DFT results

reduced-density amorphous InGaZnO₄ (ρ = 5.53 g cm⁻³), O atom (bonded to 1 In, 1 Ga and 1 Zn at 1.81 to 2.08 Å), defect-free, melt-quenched sample 6
functional: r²SCAN
remark: such values missed their lab check; a learned potential made the glass
¹⁷O quadrupole coupling constant (C_Q): 3.97 MHz
electric-field-gradient (EFG) asymmetry η: 0.56